Within r2SCAN+rVV10, a h-ditungsten trinitride(0001) slab (N termination above W) is found to have a WF of 7.21 eV.
The (10-11) surface of Ni4Al3Ge (R3) (ending in NiAl over NiAl and NiAl) was studied in r²SCAN, where its WF equals 4.36 eV.
Within r²SCAN, a Ta₅B₂P(110) slab (#140) (a half layer of Ta termination above B) is found to have a WF of 3.99 eV.
Within r²SCAN, an YPd₂GeSi(101) slab (#107) (Y termination above Pd) is found to have a WF of 2.59 eV.
a Mn₃ZnC(111) slab (#221) (a half layer of C termination above Mn₃Zn) was studied in r²SCAN, where its WF equals 4.72 eV.
a Sc₇AsS₅(001) slab (#63) (a half layer of Sc termination above S and Sc) was studied in r²SCAN, where its WF equals 2.22 eV.
Within r²SCAN, a V₂MoFe(111) slab (#225) (a half layer of Fe termination above V) is found to have a WF of 4.05 eV.
Within r²SCAN, a Ca₄RhAg(111̄) slab (#15) (Ca termination above Rh) is found to have a WF of 2.76 eV.
Within r²SCAN, a BiRhGeO₆(0001) slab (#163) (a half layer of Bi termination above 3 O) is found to have a WF of 4.93 eV.
an YPdSi₂(100) slab (#62) (2 Pd termination above Y) was studied in r²SCAN, where its WF equals 3.73 eV.
Within r²SCAN, the (110) surface of Ca2Ta2O6F (Fd-3m) (ending in half a plane of O over half a plane of CaTa, half a plane of O and CaTaO2F) is found to have a WF of 2.59 eV.
The (100) surface of Ni2MnIn (Fm-3m) (ending in MnIn over 2 Ni) was studied in r²SCAN, where its WF equals 4.18 eV.
Within r²SCAN, the (101) surface of ThCr2Si2-type BaCo2As2 (I4/mmm) (ending in half a plane of Ba over Co) is found to have a WF of 2.31 eV.
a Ti₃Mn₂RuSi₃(010) slab (#38) (Mn termination above Si) was studied in r²SCAN, where its WF equals 4.32 eV.
Within r²SCAN, the (001) surface of MgZrZnIn (Pmmm) (ending in MgZn over ZrIn) is found to have a WF of 3.27 eV.
The (0001) surface of Zr3Ti2Ga3 (P63/mcm) (ending in Zr3Ga3 over 2 Ti) was studied in r²SCAN, where its WF equals 3.94 eV.
Within r²SCAN, a GdAg₂Si₂(101) slab (#139) (Ag termination above Si) is found to have a WF of 4.55 eV.
The (111) surface of VWMo2 (Fm-3m) (ending in Mo over W) was studied in r²SCAN, where its WF equals 3.98 eV.
an AgAu₃Zn₂(110) slab (#65) (Au termination above Zn, Au and Zn) was studied in r²SCAN, where its WF equals 4.86 eV.
Within r²SCAN, a FeIr₃(110) slab (#221) (2 Ir termination above FeIr) is found to have a WF of 4.83 eV.
Within r2SCAN+rVV10, the (101) surface of Cu2AuGaTe4 (I-42m) (ending in Te over Cu, Te and Ga) is found to have a WF of 5.42 eV.
Within r²SCAN, the (11-20) surface of Ca2PdGe3 (P6/mmm) (ending in CaGe2 over CaPdGe) is found to have a WF of 4.07 eV.
Within r²SCAN, a MgPdSi(100) slab (#14) (Pd termination above MgSi) is found to have a WF of 4.41 eV.
Within r²SCAN, an Y₃Pd₂₀P₆(100) slab (#225) (a half layer of Pd termination above YPd₄P₄) is found to have a WF of 4.21 eV.